Simulation summary

Task: estimate the PBEsol on HSE06 geometries result for Cl on O's site next to interstitial H in monoclinic ZrO2 (P21/c) (charge -1, spin 1/2, on the O site with 3 Zr at a mean 2.09 Å, about C1 symmetry, nucleus: Zr with 7 O at 2.05 to 2.34 Å and 1 Cl at 3.28 Å, 4.02 Å from the atom with the most spin) (remark: not checked against measurements; the sign means little, as η is near 1).
Answer: e²qQ/h (⁹¹Zr) -28.0 MHz